Computed values

r2SCAN+rVV10 predicts that the nitrogen interstitial in stibnite Sb2S3 (#62) (remark: the spin is unsure; a lower state may be missing) has a local moment on the N atom (charge +4, in its PAW sphere) of 0.20 μB and a local moment on the N atom (charge 0, in its PAW sphere) of 0.21 μB.